DFT results

- fourth transition state in the aqueous oxidation of the Ge-S bond of GeH2(OH)-SGeH3 (a cluster model of GeS2) by H2O2, 3 further explicit waters, etchant at 1 mol/L, multistep oxidation; at this point: Ge-S breaks and H transfer: B3LYP-D4/C-PCM Ge–S distance to the leaving group 2.810 Å, absolute value of the imaginary frequency 833 cm-1